Computed values

- WSeTe, two-dimensional structure, -1% biaxial strain in its plane: CHGNet 0.3.0 (machine-learned potential) (remark: without LO-TO splitting) highest-frequency Γ mode without LO–TO splitting 230 1/cm
- InGaPSb (space group Pmm2), -0.8% biaxial strain in the (001) plane: GGA-PBE total energy per atom referenced to zero strain 1.053 meV per atom, mean in-plane normal stress in the tension-positive convention -0.689 GPa
- FeSi-type RuGe: PET-MAD-S 1.6 (machine-learned potential) (remark: without LO-TO splitting) highest-frequency Γ mode without LO–TO splitting 289 1/cm
- SrCaMn2O6 (strontium calcium manganese oxide) (space group P4/mmm): MACE-MPA-0 (machine-learned potential) (remark: not the ground state) volume 11.3 Å³/atom
- NbSn2Te6 (niobium tin telluride) (space group C2/m): PET-OMat-S (machine-learned potential) (remark: without LO-TO splitting) highest-frequency Γ mode without LO–TO splitting 177 1/cm
- W2Nb2SSe7 (space group P3m1): GFN1-xTB (tight binding) volume 18.1 Å³/atom
- SnSi3O8 (space group Cmmm), -1.6% uniaxial strain along [001]: DFT-LDA cell length a 6.038 Å, unit cell dimension b 6.191 Å, length of lattice vector c 5.550 Å, volumetric mass density 5.298 g/cm^3, average nearest-neighbor distance 1.792 Å, smallest first-neighbour distance of tin 1.967 Å
- TiCO4 (space group Cmmm): SevenNet-0 (machine-learned potential) volume 8.4 Å³/atom
- CrPbO4 (chromium lead oxide) (space group Cmmm), +1% biaxial strain in the (001) plane, other dimensions held: GGA-PBEsol average nearest-neighbor distance 1.960 Å, smallest first-neighbour distance of lead 2.146 Å, distance from lead to the furthest atom in its first coordination sphere 2.236 Å
- Mn6RuPtN2 (manganese ruthenium platinum nitride) (space group P4/mmm), -1.5% biaxial strain in the (001) plane: GGA-PBE (remark: doubtful) magnetic moment per atom 1.01 μ_B/atom
- CuCl (space group F-43m), on the lattice of CuBr: MACE-MPA-0 (machine-learned potential) bulk modulus B 22 GPa; vs experiment: unstrained CuCl (sphalerite, F-43m): bulk modulus = 39.3 GPa
- Nb-W compound Nb3W4 (space group Cm): optB88-vdW volume 16.8 Å³/atom
- Pt2Pd2GeSi3 (space group Pm), -0.5% biaxial strain in the (001) plane: PET-OMAD-S (machine-learned potential) volume 15.0 Å³/atom
- TiReS4 (titanium rhenium sulfide) (space group P-6m2), at 4 GPa: LDA (VWN) average DOS within approximately ±0.2 eV of the Fermi level 0.752 states/eV per atom
- Zn3CoBr8, sheet: DFT-LDA work function Φ 6.12 eV
- Fe3NiB4 (iron nickel boride) (space group Imm2), +2.4% biaxial strain in the (010) plane, other dimensions held: GGA-PBEsol average nearest-neighbor distance 1.982 Å, smallest first-neighbour distance of nickel 2.147 Å, distance from nickel to the furthest atom in its first coordination sphere 2.199 Å
- InSe (indium selenide), two-dimensional structure, +2.4% uniaxial strain in its plane, at right angles to a shortest lattice vector: GGA-PBE average nearest-neighbor distance 2.679 Å, thickness excluding van der Waals radii 5.337 Å, smallest first-neighbour distance of indium 2.679 Å, distance from indium to the furthest atom in its first coordination sphere 2.818 Å, in-plane lateral strain -0.594 %
- WTe2 (tungsten telluride), two-dimensional structure: GGA-PBE average DOS within approximately ±0.2 eV of the Fermi level 0.167 states/eV per atom
- ZrTaTi2Si4 (zirconium tantalum titanium silicide) (space group Cmmm): optB88-vdW average DOS within approximately ±0.2 eV of the Fermi level 0.566 states/eV per atom
- ScInN2 (scandium indium nitride) (space group P3m1), +1.2% biaxial strain in the (0001) plane: GGA-PBE min. optical phonon freq. at Γ (imag. as negative) 124.0 1/cm, mean electronic dielectric constant ε_∞ 7.069, polarization-averaged long-wavelength refractive index 2.659
- LaYSc2O6 (lanthanum yttrium scandium oxide) (space group Cm), +2.25% uniaxial strain along [100]: GW (G0W0@PBE) calculated energy band gap 5.03 eV
- HfGeO4 (space group P4/nbm): vdW-DF-cx (remark: doubtful: it includes the strain energy of another functional's geometry) formation enthalpy -2.78 eV atom⁻¹
- Li2TaNbO6 (lithium tantalum niobium oxide) (space group R3), +1.5% biaxial strain in the (0001) plane: GLLB-SC calculated energy band gap 6.66 eV
- SnSiO4 (space group P2), +2% biaxial strain in the (001) plane, other dimensions held: GGA-PBE total energy per atom referenced to zero strain 1.485 meV per atom, mean in-plane normal stress in the tension-positive convention 1.068 GPa